{"formula": "AlNbTe", "sg": "#129", "xc": "r2SCAN meta-GGA", "magnetic moment [μB per atom]": 0.00}
{"formula": "BiInTeO6", "sg": "P312", "xc": "r2SCAN+rVV10", "magnetic moment [μB per atom]": 0.00}
{"formula": "Ta15C13", "sg": "#71", "xc": "r2SCAN meta-GGA", "magnetic moment [μB per atom]": 0.00}
{"formula": "Ti2Pt3AuAl14", "sg": "#99", "xc": "r2SCAN meta-GGA", "magnetic moment [μB per atom]": 0.00}
{"formula": "MgIn4As4Te", "sg": "P-3m1", "xc": "r2SCAN+rVV10", "magnetic moment [μB per atom]": 0.00}
{"formula": "TlAgMgHgS4", "sg": "#82", "xc": "r2SCANh", "magnetic moment [μB per atom]": 0.00}
{"formula": "normal spinel Mg2SnO4", "xc": "r2SCAN meta-GGA", "magnetic moment [μB per atom]": 0.00}
{"formula": "OsTaO6", "sg": "#225", "xc": "r2SCAN meta-GGA", "magnetic moment [μB per atom]": 0.00}
{"formula": "ScNbN", "sg": "#129", "xc": "r2SCAN meta-GGA", "magnetic moment [μB per atom]": 0.00}
{"formula": "LuHf2Pt3Sn2Bi", "sg": "#36", "xc": "r2SCAN meta-GGA", "magnetic moment [μB per atom]": 0.00}
{"formula": "Cu3PSe3S", "sg": "#31", "xc": "r2SCAN meta-GGA", "magnetic moment [μB per atom]": 0.00}
{"formula": "Zr5Pd6Sn6Sb3", "sg": "#17", "xc": "GGA-PBEsol", "magnetic moment [μB per atom]": 0.00}